Calculated properties

1. CaIn2O4 [Fd-3m], -3.6% biaxial strain in the (001) plane: r2SCAN meta-GGA volume 13.9 Å3/atom
2. Mg3Sc2 [No. 166]: TM volume 23.2 Å3/atom
3. HfMg2O4 [No. 12]: PBEsol+U volume 12.9 Å3/atom
4. O4PtRu [No. 65], at 2 GPa: r2SCAN meta-GGA volume 10.6 Å3/atom
5. Al5As2InP4 [No. 156]: DFT-LDA volume 21.5 Å3/atom
6. Cl4Cs2KRb [No. 10]: DFT (PBEsol) volume 36.7 Å3/atom
7. YNi4Sn [Cmmm]: HSE12 volume 15.0 Å3/atom
8. ReO3-type calcium zirconium hexafluoride, +0.8% biaxial strain in the (001) plane: rMS-RPBEl volume 20.8 Å3/atom
9. Co3Si [No. 194], -2.4% uniaxial strain along [0001]: PET-MAD-S 1.6 (machine-learned potential) volume 10.0 Å3/atom
10. Fe3Zn [Cmmm]: PET-OMat-S (machine-learned potential) volume 11.0 Å3/atom
11. ordered SiTe0.5S1.5 [No. 5]: DFT-LDA volume 23.7 Å3/atom
12. MoRu [No. 187]: optB88-vdW volume 14.9 Å3/atom
13. Co2VSi2 [I4/mmm]: HSE06 hybrid DFT volume 11.9 Å3/atom
14. rocksalt barium monoxide [No. 225], +0.8% uniaxial strain along [001]: rigid-ion Morse (force field) volume 20.9 Å3/atom
15. AuPdZr4 [No. 97]: DFT (PBEsol) volume 20.0 Å3/atom
16. ordered Hg0.25Zn0.75S [No. 8], at 0.5 GPa: Stillinger-Weber (force field) volume 21.0 Å3/atom